[PET-OMAD-S (machine-learned potential)] Cd1 S1 Se1 Sn1 (No. 160): cell volume per atom = 23 Å^3/atom
[HSE06@PBE] In5AlP6 (Cm): calculated E_g (direct) = 1.718 eV